First-principles data

GaBSb$_{2}$ (P$\bar{4}$m2) was studied in PBE (remark: without LO-TO splitting), where its top zone-centre optical mode equals 493 cm⁻¹.